At the hybrid DFT (HSE06) level, an In vacancy near the interface of Al2O3 on In0.5Ga0.5As(110) (7.0 Å into the In0.5Ga0.5As from interface 2, the lower (110) face of In0.5Ga0.5As against Al2O3, at a site bonded to 4 As, Fermi level at the VBM of In0.5Ga0.5As, against tetragonal In) (remark: one site in one model; a hybrid's energy for a metal is a doubtful reference; not checked against measurements) shows an E_f (q = 0) of 3.61 eV, an E_f (q = -1) of 3.89 eV, an E_f (q = -2) of 4.30 eV and an E_f (q = -3) of 4.85 eV.
According to rev-vdW-DF2, CH3CHI adsorbed on Ru(0001) precovered with 1.3 dmbd per nm² (1.59 nm² cell, dmbd: 2,3-dimethylbutadiene) (remark: this method missed its lab check on clean surfaces) has a ΔE_form with CH4, HI and H2 gases as the energy reference of 1.98 eV.
According to optB88-vdW//rev-vdW-DF2, CH2CH2I on Ir(111) with 1.9 hfac nm⁻² preadsorbed (1.61 nm² cell, hfac: hexafluoroacetylacetonate) (remark: the same calculation in rev-vdW-DF2 missed its lab check on clean surfaces) has a ΔE_form with CH4, HI and H2 gases as the energy reference of 0.41 eV.
At the DFT (r2SCAN) level, oxygen vacancy (V_O) in the vicinity of the GeO2/Ge(001) interface (2.7 Å inside amorphous GeO2 from interface 1, site with 2 bonds to Ge, EF set at EV of Ge, exchange with O2 molecules) (remark: one site in one model; includes a wider rearrangement of the stack; the carrier is trapped on other atoms nearby; its rebonding leaves an atom further out short of a bond; a charge may be bound only by the small cell; not checked against measurements) shows an E_f (q = -1) of 4.21 eV.
According to optB88-vdW//rev-vdW-DF2, NH2NH adsorbed on the Mo(321) surface precovered with 10.8 × 10^14 F atoms/cm² (1.11 nm² of surface per periodic cell) (remark: the same calculation in rev-vdW-DF2 missed its lab check on clean surfaces) has a formation energy relative to NH3(g) and H2(g) of 0.43 eV and a weakening of adsorption relative to the clean surface (positive if weaker) of 0.80 eV.
According to RPBE//rev-vdW-DF2, Mo((CH3)3CN)(N(CH3)2) adsorbed on Mo/Si-terminated tetragonal MoSi2(110) (remark: the same calculation in rev-vdW-DF2 missed its lab check) has a ΔE_form (ref. Mo(s), CH4(g), NH3(g), H2(g)) of 6.04 eV.
At the HISS level, interstitial O in amorphous In-Ga-Zn oxide (In:Ga:Zn = 1:1:2) (at a site where it rests at charge 0 as a peroxide ion, with O bonded to Ga at 1.93 Å, Zn at 2.04 Å, and O bonded to Ga at 1.89 Å, Zn at 1.97 Å, Fermi level at the conduction band minimum, against ½O2) (remark: a learned potential made the glass; not checked against measurements, and a related check on crystals missed; a single hole may be bound too weakly; one site in one model) shows an E_f (q = -1) of -0.34 eV.
According to r2SCAN+rVV10//rev-vdW-DF2, HfCp2NCl adsorbed on Hf/N-terminated HfN(100) (remark: the same calculation in rev-vdW-DF2 missed its lab check) has a formation energy relative to Hf(s), CH4(g), HCl(g), NH3(g) and H2(g) of 6.51 eV.